DD-PBE0 on HSE06 geometries run on wurtzite GaN (P63mc), interstitial Ir, charge +2, spin 1/2, about Cs symmetry, nucleus: Ga with 4 N at 1.89 to 2.12 Å and 1 Ir at 2.54 Å, 2.54 Å from the atom with the most spin (remark: this charge is never the stable one; the isotropic part lacks core polarization) finished: isotropic ⁶⁹Ga hyperfine coupling a = -48.9 MHz, axial ⁶⁹Ga hyperfine coupling b (A∥ = a + 2b) = 1.66 MHz